Calculated properties

We ran r2SCAN on Y6Pd5Pt (Cmmm) and found that its interband ε2 (3 eV) is 5.2 and its interband ε2 (5 eV) is 12. We ran r2SCAN+rVV10 on InSnSb2 (R-3m) and found that its interband ε2 (0.5 eV) is 25, its interband ε2 (0.75 eV) is 11, its interband ε2 (1 eV) is 15, its interband ε2 (1.25 eV) is 53, its interband ε2 (1.5 eV) is 72 and its interband ε2 (2 eV) is 28. We ran r2SCAN on Sr2PdAg3Ga4 (P-4m2) and found that its interband ε2 (3 eV) is 3.8 and its interband ε2 (5 eV) is 4.8. We ran r2SCAN on Y2NiCu3Al4 (P-4m2) and found that its interband ε2 (0.5 eV) is 75, its interband ε2 (0.75 eV) is 39, its interband ε2 (1 eV) is 28, its interband ε2 (1.25 eV) is 18, its interband ε2 (1.5 eV) is 17 and its interband ε2 (2 eV) is 7.8. We ran r2SCAN+rVV10 on Sr2PtSb2 (C2/m) and found that its interband ε2 (0.5 eV) is 15, its interband ε2 (0.75 eV) is 12, its interband ε2 (1 eV) is 11, its interband ε2 (1.25 eV) is 13, its interband ε2 (1.5 eV) is 14 and its interband ε2 (2 eV) is 9.8. We ran r2SCAN on SmNiGa4 (Cmcm) and found that its interband ε2 (3 eV) is 18 and its interband ε2 (5 eV) is 8.2. When MgPdCu2 (P4/mmm) is calculated with r2SCAN, the interband ε2 (0.5 eV) is 48, the interband ε2 (0.75 eV) is 34, the interband ε2 (1 eV) is 31, the interband ε2 (1.25 eV) is 27, the interband ε2 (1.5 eV) is 25 and the interband ε2 (2 eV) is 12. When Ti2Zn3Ga3 (Pmmm) is calculated with r2SCAN, the interband ε2 (0.5 eV) is 10, the interband ε2 (0.75 eV) is 10, the interband ε2 (1 eV) is 12, the interband ε2 (1.25 eV) is 15, the interband ε2 (1.5 eV) is 18 and the interband ε2 (2 eV) is 21. We ran r2SCAN on BaAg2ZnIn (Imm2) and found that its interband ε2 (3 eV) is 4.9 and its interband ε2 (5 eV) is 4.9. We ran r2SCAN on Ho2NiSn6 (Cmmm) and found that its interband ε2 (3 eV) is 18 and its interband ε2 (5 eV) is 7.8. When La3PdAg2In3 (P-62m) is calculated with r2SCAN, the interband ε2 (0.5 eV) is 48, the interband ε2 (0.75 eV) is 38, the interband ε2 (1 eV) is 31, the interband ε2 (1.25 eV) is 31, the interband ε2 (1.5 eV) is 24 and the interband ε2 (2 eV) is 21. When HgBiAs (P3m1) is calculated with r2SCAN+rVV10, the interband ε2 (0.5 eV) is 39, the interband ε2 (0.75 eV) is 25, the interband ε2 (1 eV) is 24, the interband ε2 (1.25 eV) is 32, the interband ε2 (1.5 eV) is 40 and the interband ε2 (2 eV) is 50. When Ca5Cu2Sn5 (Immm) is calculated with r2SCAN, the interband ε2 (3 eV) is 14 and the interband ε2 (5 eV) is 5.5. When rock-salt ytterbium monotelluride is calculated with r2SCAN+rVV10, the interband ε2 (0.5 eV) is 17, the interband ε2 (0.75 eV) is 9.5, the interband ε2 (1 eV) is 6.4, the interband ε2 (1.25 eV) is 4.9, the interband ε2 (1.5 eV) is 4.1 and the interband ε2 (2 eV) is 2.8. When Cu2Au8Sn (Cmmm) is calculated with r2SCAN, the interband ε2 (3 eV) is 8.9 and the interband ε2 (5 eV) is 5.0. When CaMnFeP2 (I-4m2) is calculated with r2SCAN, the interband ε2 (0.5 eV) is 22, the interband ε2 (0.75 eV) is 18, the interband ε2 (1 eV) is 18, the interband ε2 (1.25 eV) is 16, the interband ε2 (1.5 eV) is 17 and the interband ε2 (2 eV) is 18. We ran r2SCAN on Ba2PdPt3In4 (P-4m2) and found that its interband ε2 (0.5 eV) is 61, its interband ε2 (0.75 eV) is 39, its interband ε2 (1 eV) is 32, its interband ε2 (1.25 eV) is 25, its interband ε2 (1.5 eV) is 21 and its interband ε2 (2 eV) is 13. We ran r2SCAN on ZrNbNi2Ge4 (P4mm) and found that its interband ε2 (0.5 eV) is 57, its interband ε2 (0.75 eV) is 50, its interband ε2 (1 eV) is 35, its interband ε2 (1.25 eV) is 29, its interband ε2 (1.5 eV) is 28 and its interband ε2 (2 eV) is 24. We ran r2SCAN on Ba2Pd3AgGe4 (P-4m2) and found that its interband ε2 (3 eV) is 4.8 and its interband ε2 (5 eV) is 6.2. We ran r2SCAN on Ca2LaSi4 (Immm) and found that its interband ε2 (0.5 eV) is 27, its interband ε2 (0.75 eV) is 28, its interband ε2 (1 eV) is 27, its interband ε2 (1.25 eV) is 19, its interband ε2 (1.5 eV) is 12 and its interband ε2 (2 eV) is 9.0. When LaNiAgSi2 (P4/nmm) is calculated with r2SCAN, the interband ε2 (0.5 eV) is 45, the interband ε2 (0.75 eV) is 25, the interband ε2 (1 eV) is 21, the interband ε2 (1.25 eV) is 22, the interband ε2 (1.5 eV) is 18 and the interband ε2 (2 eV) is 15. We ran r2SCAN on LaAu2InGa (P4/nmm) and found that its interband ε2 (3 eV) is 11 and its interband ε2 (5 eV) is 6.5. When MgNi2Ga3 (Cmcm) is calculated with r2SCAN, the interband ε2 (3 eV) is 13 and the interband ε2 (5 eV) is 8.3. When LaPtGeO (P4/nmm) is calculated with r2SCAN, the interband ε2 (3 eV) is 8.4 and the interband ε2 (5 eV) is 7.1.